DFT results

Formula & Symmetry & Theory & Result & experiment \\
\hline
NiTa$_{4}$Se$_{3}$ & Pmc2$_{1}$ & r2SCAN+rVV10 & density 10.74 g/cm^3; cohesive energy per atom 6.26 eV atom⁻¹; Fermi-level density of states 0.35 per eV per atom & - \\
Li$_{6}$GaSi & R3m & r²SCAN & density 1.90 g/cm^3; decomposition energy (negative if stable) 50 meV/atom; cohesive energy per atom 2.34 eV atom⁻¹; Fermi-level density of states 0.25 per eV per atom & - \\
BeF2 & Immm & r²SCAN & density 1.33 g/cm^3; decomposition energy (negative if stable) 61 meV/atom; cohesive energy per atom 5.29 eV atom⁻¹ & BeF2 (amorphous, glass): density = 1.99 g/cm³; BeF2 (phase not stated): cohesive energy = 359.4 kcal/mol (experimental atomization energy per formula unit) \\
Fe$_{3}$Pd & P4/mbm & r²SCAN & density 8.75 g/cm^3; decomposition energy (negative if stable) 69 meV/atom; cohesive energy per atom 4.52 eV atom⁻¹; Fermi-level density of states 0.65 per eV per atom & - \\
LaMg$_{2}$Ag & Fm$\bar{3}$m & r²SCAN & density 5.16 g/cm^3; cohesive energy per atom 2.65 eV atom⁻¹; Fermi-level density of states 0.37 per eV per atom & - \\
SrBCCl & Cmce & r²SCAN & density 3.73 g/cm^3; decomposition energy (negative if stable) 2 meV/atom; cohesive energy per atom 5.53 eV atom⁻¹ & - \\
La$_{3}$Pt$_{2}$ & R$\bar{3}$ & r²SCAN & density 9.58 g/cm^3; decomposition energy (negative if stable) 11 meV/atom; cohesive energy per atom 5.68 eV atom⁻¹; Fermi-level density of states 0.89 per eV per atom & - \\
UO$_{2}$(OH)$_{2}$·H$_{2}$O & Pnc2 & r2SCAN+D4 & density 4.68 g/cm^3 & UO2(OH)2(H2O) (schoepite): density = 4.8 g/cm³ \\
YCuGeH & P$\bar{6}$m2 & r²SCAN & density 6.54 g/cm^3; cohesive energy per atom 4.16 eV atom⁻¹; Fermi-level density of states 0.34 per eV per atom & - \\
La$_{2}$Hf$_{5}$O$_{13}$ & P1 & r²SCAN & density 9.15 g/cm^3; decomposition energy (negative if stable) 71 meV/atom; cohesive energy per atom 7.59 eV atom⁻¹ & - \\
CeScPt4 & F-43m & r²SCAN & density 14.50 g/cm^3; decomposition energy (negative if stable) 116 meV/atom; cohesive energy per atom 6.18 eV atom⁻¹; Fermi-level density of states 0.57 per eV per atom & - \\
Hf$_{3}$N$_{2}$ & P$\bar{3}$m1 & r2SCAN+rVV10 & density 13.64 g/cm^3; decomposition energy (negative if stable) 98 meV/atom; cohesive energy per atom 7.51 eV atom⁻¹; Fermi-level density of states 0.49 per eV per atom & - \\
SrCu$_{2}$As$_{4}$ & Fddd & r²SCAN & density 5.66 g/cm^3; decomposition energy (negative if stable) 39 meV/atom; cohesive energy per atom 3.41 eV atom⁻¹; Fermi-level density of states 0.23 per eV per atom & - \\
Pd$_{6}$In$_{2}$B & Fm$\bar{3}$m & r²SCAN & density 10.71 g/cm^3; decomposition energy (negative if stable) -60 meV/atom; cohesive energy per atom 4.48 eV atom⁻¹; Fermi-level density of states 0.38 per eV per atom & - \\
Ca$_{2}$LuRuO$_{6}$ & P4$_{2}$/n & r²SCAN & density 5.97 g/cm^3; decomposition energy (negative if stable) 30 meV/atom; cohesive energy per atom 5.90 eV atom⁻¹ & - \\
RbCaAlF6 & F-43m & r2SCAN+rVV10 & density 3.29 g/cm^3; decomposition energy (negative if stable) 44 meV/atom; cohesive energy per atom 5.20 eV atom⁻¹ & - \\